Simulation summary

diamond cubic Si (space group #227), tantalum in an interstitial position (Ta_{i}), charge 0, spin 1/2, about C3v symmetry, nucleus: Ta with 10 Si at 2.45 to 2.81 Å, part of the defect and with the most spin / r2SCAN on HSE06 geometries (remark: sensitive to the k-mesh) / Voronoi spin population of the atom: 0.311 electrons
m-HfO2, manganese at the hafnium position (Mn_{Hf}), charge -2, spin 5/2, about C1 symmetry, nucleus: Hf with 7 O at 1.96 to 2.28 Å, 3.83 Å from the atom with the most spin / DD-PBE0 on HSE06 geometries / Voronoi spin population of the atom: 0.009 electrons
4H-SiC (space group #186), tungsten in an interstitial position (W_{i}), 4H polytype, charge +3, spin 1/2, about Cs symmetry, nucleus: C with 4 Si at 1.77 to 1.90 Å, 4.09 Å from the atom with the most spin, mean of 2 alike / r2SCAN on HSE06 geometries / Voronoi spin population of the atom: 0.014 electrons
α-quartz SiO2 (space group #154), carbon at the oxygen position (C_{O}), charge 0, spin 1, about C1 symmetry, nucleus: Si with 3 O at 1.61 to 1.62 Å and 1 C at 1.79 Å, 1.79 Å from the atom with the most spin, the higher in isotropic coupling's size of 2 such / r2SCAN on HSE06 geometries / Voronoi spin population of the atom: 0.036 electrons